Calculated properties

With r²SCAN, we obtain for ordered Zr0.5Ti0.5Pt3 (#194) an rms Fermi velocity of 3.85 10⁵ m/s, a plasma frequency along the a axis of 1.37 eV, a b-axis plasma frequency of 1.37 eV and a c-axis plasma frequency of 2.42 eV. Calculations on ScHf3 (#221) with r²SCAN yield an rms Fermi velocity of 3.05 10⁵ m/s, a plasma frequency along the a axis of 4.25 eV, a b-axis plasma frequency of 4.25 eV and a c-axis plasma frequency of 4.25 eV. Calculations on Ti5Ir3 (#123) with r²SCAN yield an rms Fermi velocity of 3.09 10⁵ m/s, a plasma frequency along the a axis of 3.43 eV, a b-axis plasma frequency of 3.43 eV and a c-axis plasma frequency of 1.90 eV. Calculations on ZrPd6Zn (#123) with r²SCAN yield an rms Fermi velocity of 4.16 10⁵ m/s, a plasma frequency along the a axis of 3.79 eV, a b-axis plasma frequency of 3.79 eV and a c-axis plasma frequency of 4.22 eV. Calculations on Sc5SbS4 (#71) with r²SCAN yield an rms Fermi velocity of 5.65 10⁵ m/s, a plasma frequency along the a axis of 4.88 eV, a b-axis plasma frequency of 5.34 eV and a c-axis plasma frequency of 3.52 eV. Calculations on Y2InN (#194) with r²SCAN yield an rms Fermi velocity of 4.92 10⁵ m/s, a plasma frequency along the a axis of 4.70 eV, a b-axis plasma frequency of 4.70 eV and a c-axis plasma frequency of 2.05 eV. Calculations on CaRhIn4 (#51) with r²SCAN yield an rms Fermi velocity of 7.74 10⁵ m/s, a plasma frequency along the a axis of 3.06 eV, a b-axis plasma frequency of 4.44 eV and a c-axis plasma frequency of 3.35 eV. With r²SCAN, we obtain for Sc2GeS (#166) an rms Fermi velocity of 5.69 10⁵ m/s, a plasma frequency along the a axis of 3.09 eV, a b-axis plasma frequency of 3.09 eV and a c-axis plasma frequency of 2.55 eV. With r²SCAN, we obtain for WRh2Zn (Fm-3m) an rms Fermi velocity of 2.66 10⁵ m/s, a plasma frequency along the a axis of 3.79 eV, a b-axis plasma frequency of 3.79 eV and a c-axis plasma frequency of 3.79 eV. With r²SCAN, we obtain for CaNiGe2 (#63) an rms Fermi velocity of 6.15 10⁵ m/s, a plasma frequency along the a axis of 4.91 eV, a b-axis plasma frequency of 3.78 eV and a c-axis plasma frequency of 5.52 eV. Calculations on CaNiIn4 (#63) with r²SCAN yield an rms Fermi velocity of 8.12 10⁵ m/s, a plasma frequency along the a axis of 5.93 eV, a b-axis plasma frequency of 4.05 eV and a c-axis plasma frequency of 5.00 eV. Calculations on Sc2AsSe (#166) with r²SCAN yield an rms Fermi velocity of 6.09 10⁵ m/s, a plasma frequency along the a axis of 4.65 eV, a b-axis plasma frequency of 4.65 eV and a c-axis plasma frequency of 4.09 eV.